Computed values

Formula & Case & Theory & Remark & Bader charge on S in the ground state [e] & Atoms-in-molecules (AIM) charge on S with the core vacancy present and its charge counted [e] & Core-hole-induced increase in the adsorbate's Bader electron count (overestimates CT) \\
\hline
monoclinic HfO2 with a fluorinated (001) face carrying bridging fluorine at an areal density of 7.6 nm⁻² & S atom (bonded to H and C, and to Hf of the surface; donating an H bond to O) of intact adsorbed EtSH, coverage 0.95 × 10¹⁴ cm⁻² & r2SCAN on r2SCAN+rVV10 geometries & one of several forms of this termination; the surface is metastable, as it has a lower form & -0.12 & -0.12 & 0.20 \\